Simulation summary

| compound | space group | case | expt. | functional | result |
|---|---|---|---|---|---|
| Li₄NCl | R3̄m | +1.5% biaxial strain in the (10-10) plane | - | WC | E(ε) − E(0) 1.397 meV/atom; average of the two in-plane principal stresses (tension taken as positive) 1.307 GPa |
| SrCu2O2 | I41/amd | - | band gap = 3.3 eV (tetragonal, direct) | DFT-HSE06 | calculated Eg 3.26 eV |
| chalcopyrite AlCuSe₂ | - | +1.5% biaxial strain in the (100) plane | unstrained AlCuSe2 (chalcopyrite, I-42d): band gap = 2.65 eV (110 K) | DFT-PBEsol | calculated Eg^dir 0.876 eV |
| Al₄GaPAs₄ | R3m | on the lattice of InAl4PAs4 | - | SCAN | directional harmonic mean hole mass ⟨1/mh*⟩⁻¹ 0.226 m₀ |